crystal & symmetry & theory & crystallographic density D$_x$ [g cm⁻³] & ΔE vs. competing phases [meV per atom] & cohesive energy per atom [eV atom⁻¹] & total DOS at the Fermi energy [per eV per atom] \\
\hline
CaNi$_2$Ga$_2$ & I4/mmm, No. 139 & DFT-r2SCAN & 5.96 & 52 & 3.86 & 0.48 \\